First-principles data

* LiSrAl3P4 (space group P-43m): PET-OMat-S (machine-learned potential) bulk modulus 58 GPa